[optB88-vdW] La4SnSe3 (I4/mmm), +0.8% uniaxial strain parallel to [100]: DOS within ~0.2 eV of E_F = 0.496 states/eV per atom
[LDA] 2H-NbS2, +3% uniaxial strain parallel to [11-20]: DOS within ~0.2 eV of E_F = 0.936 states/eV per atom, E(ε) − E(0) = 8.341 meV/atom, longitudinal stress in uniaxial tension (+) or compression (−) = 4.868 GPa
[HSE06] Pt2Zn2Si (P-3m1): DOS within ~0.2 eV of E_F = 0.259 states/eV per atom
[PBEsol] La3NiAl5 (P-62m): DOS within ~0.2 eV of E_F = 0.704 states/eV per atom, G_H = 36.75 GPa, E_Hill = 93.12 GPa, elastic stiffness constant C11 = 97.70 GPa, elastic stiffness constant C12 = 47.41 GPa, elastic stiffness constant C13 = 51.56 GPa